r2SCAN meta-GGA gives D019 MoIr3 a density of states within about 0.4 eV of the Fermi level of 0.597 states/eV per atom.
AM05 predicts that lead incorporated on the tin sublattice in Ag2MnSnS4 [I-42m] (1 in 4) has a density of states within about 0.4 eV of the Fermi level of 0.239 states/eV per atom, a spin polarisation near the Fermi level of 53.74 %, a net spin moment of the cell of 17.96 μB and a largest spin moment on one atom of 4.099 μB.
HSEsol predicts that arsenic incorporated on the titanium sublattice in C15 TiCo2 [Fd-3m] (1 in 8) has a density of states within about 0.4 eV of the Fermi level of 0.473 states/eV per atom, a spin polarisation near the Fermi level of 5.87 %, a net spin moment of the cell of 18.42 μB and a largest spin moment on one atom of 1.836 μB.
HSE06 hybrid DFT predicts that a neutral titanium monovacancy (next to 3 Mo, 8 Nb and 3 Ti) in Ti5Nb5Mo2 [C2/m] (36-atom cell) has a density of states within about 0.4 eV of the Fermi level of 1.004 states/eV per atom.